Computed values

When a substitutional vanadium impurity at the La site in hexagonal lanthanum oxide (P-3m1, no. 164) (charge 0, spin 1, about C3v symmetry) is calculated with DD-PBE0 on HSE06 geometries, the total spin population on the La atoms is 0.01 electrons, the total spin population on the O atoms is 0.13 electrons and the total spin population on the V atoms is 1.86 electrons.